Within r2SCAN meta-GGA, Ti on Hf's site next to a vacancy of Hf in monoclinic HfO2 (P21/c) (remark: the host may rearrange around Ti_Hf–v_Hf(-2); Ti_Hf–v_Hf can rearrange into a lower defect; the host may rearrange around v_Hf(-2)) is found to have a binding energy (positive if they attract) (Ti_Hf(0) + v_Hf(-2) → Ti_Hf–v_Hf(-2)) of 0.55 eV.